Q: What does GFN1-xTB (tight binding) give for rhombohedral In3Ga4P6As (No. 160) (+3% equibiaxial strain in (0001))?
A: The volume per atom is 24.9 Å³/atom.

Q: What does r²SCAN give for monoclinic ordered Sn0.5Si3.5C (No. 8)?
A: The volume per atom is 17.0 Å³/atom.